{"compound": "TiAl3", "space_group": "#139", "system": "Ar interstitial migration, resting state: Ar_Al + kicked-out Al", "method": "r2SCAN", "remark": "not checked against measurements; the lowest interstitial has a host atom off its site, which may take a high barrier to reach; in the undisturbed crystal it would dissolve less, bind to vacancies much more strongly and perhaps move faster; reaching this path from the most stable site may cost more", "migration barrier for diffusion within the (001) plane (without zero-point energy) [eV]": 1.40, "migration barrier for diffusion within the (001) plane (with zero-point energy) [eV]": 1.40}